Relaxed structures from a DFT study of the aqueous oxidation of the Si-Si bond of SiF3-SiH2BH3⁻ (a cluster model of boron-doped silicon) by H2O2; 3 further explicit waters, multistep oxidation

They can include metastable forms and fragments. Learned potentials proposed many of the starting structures.

The reactants' complex (1 B, 3 F, 13 H, 5 O and 2 Si atoms, charge -1, singlet), relaxed in B3LYP-D4 in a continuum of water:
24
pbc="F F F"
B -2.18 1.26 -0.642
Si -2.033 -0.164 -2.055
Si 0.041 -1.23 -2.106
F 1.304 -0.226 -2.29
F 0.431 -2.053 -0.772
F 0.286 -2.313 -3.283
O -1.048 -1.076 2.06
O -0.018 -0.368 2.779
O 0.521 1.943 1.203
O 2.72 0.679 0.154
O 2.244 -1.41 1.845
H -2.096 0.745 0.474
H -1.276 2.077 -0.825
H -3.279 1.802 -0.766
H -2.936 -1.357 -1.972
H -2.123 0.267 -3.487
H -1.341 -0.419 1.391
H 0.824 -0.811 2.455
H -0.213 1.926 0.556
H 0.289 1.235 1.841
H 1.936 1.2 0.463
H 2.495 0.414 -0.752
H 2.509 -0.695 1.21
H 2.942 -1.428 2.518

The products' complex (1 B, 3 F, 13 H, 5 O and 2 Si atoms, charge -1, singlet), relaxed in B3LYP-D4 in a continuum of water:
24
pbc="F F F"
B 0.626 1.451 -1.938
Si -0.113 2.145 -0.218
Si -1.728 0.031 1.357
F -2.401 0.192 -0.198
F -1.16 -0.2 2.957
F -3.08 0.734 1.981
O -0.432 0.998 1.002
O -1.674 -1.635 1.103
O -0.354 -2.55 -1.046
O 1.788 -1.24 -0.828
O 1.801 -0.45 1.592
H -0.066 0.532 -2.381
H 0.651 2.392 -2.739
H 1.801 1.078 -1.78
H 0.801 3.099 0.501
H -1.382 2.938 -0.346
H -1.346 -2.129 1.868
H 1.03 0.17 1.53
H -0.915 -2.231 -0.287
H -0.83 -2.291 -1.85
H 1.661 -0.38 -1.321
H 0.901 -1.79 -0.944
H 2.568 0.1 1.815
H 1.856 -0.965 0.169

The products' complex (1 B, 3 F, 13 H, 5 O and 2 Si atoms, charge -1, singlet), relaxed in B3LYP-D4 in a continuum of water:
24
pbc="F F F"
B -1.063 2.659 2.09
Si 0.442 1.374 2.218
Si -1.331 -0.804 0.972
F -2.368 -1.027 2.158
F -2.115 0.009 -0.145
F -1.06 -2.243 0.357
O 1.111 -2.864 -1.92
O 0.018 -0.13 1.438
O -0.609 -1.027 -3.028
O 2.207 -0.832 -0.389
O 0.76 1.026 -1.83
H -1.223 2.973 0.907
H -2.067 2.081 2.522
H -0.818 3.656 2.778
H 0.851 0.901 3.58
H 1.743 1.682 1.548
H 0.616 -3.476 -1.355
H 1.625 -0.749 0.387
H -1.514 -1.039 -2.681
H 0.422 -2.284 -2.331
H 1.378 0.438 -1.328
H 1.862 -1.619 -0.876
H 1.323 1.522 -2.443
H -0.189 -0.225 -2.628

An intermediate (1 B, 3 F, 13 H, 5 O and 2 Si atoms, charge -1, singlet), relaxed in B3LYP-D4 in a continuum of water:
24
pbc="F F F"
B 1.782 0.896 -1.344
Si 1.473 -1.082 -1.623
Si 0.086 -2.243 -0.109
F -0.318 -3.492 -1.206
F -1.542 -1.963 0.125
F 0.698 -3.362 0.942
O 0.241 -0.969 1.255
O 1.621 -0.681 1.551
O -3.293 0.195 0.543
O -1.154 1.038 1.757
O -0.035 2.95 0.444
H 2.157 1.167 -0.194
H 0.713 1.469 -1.58
H 2.643 1.287 -2.136
H 2.719 -1.929 -1.605
H 0.884 -1.405 -2.967
H -0.547 0.2 1.552
H 1.844 0.016 0.887
H -4.049 -0.02 1.111
H -2.892 -0.664 0.31
H -2.048 0.812 1.333
H -0.754 1.829 1.244
H 0.443 2.444 -0.253
H -0.671 3.505 -0.037
